First-principles data

GaAlIn₂O₆ (space group No. 164), SL with (m, n) = (2, 2) | SevenNet-l3i5+D3(BJ) (machine-learned potential) | shear modulus (Hill average): 77.33 GPa | Young's modulus (Hill average): 202.7 GPa | Poisson's ratio (Hill average): 0.311 | longitudinal speed of sound in a polycrystal: 6.775 km/s | transverse speed of sound in a polycrystal: 3.550 km/s | elastic Debye temperature: 524.8 K
GaAlCdS₄ (space group No. 3), SL with (m, n) = (2, 2) | SevenNet-0 (machine-learned potential) | shear modulus (Hill average): 19.66 GPa | Young's modulus (Hill average): 49.77 GPa | Poisson's ratio (Hill average): 0.266 | longitudinal speed of sound in a polycrystal: 4.256 km/s | transverse speed of sound in a polycrystal: 2.403 km/s | elastic Debye temperature: 277.8 K